Simulation summary

Calculations on MgHg5S2Te4 [P3m1, No. 156] (at 6 GPa) with r2SCAN yield a mean atomic volume of 28.6 Å3/atom.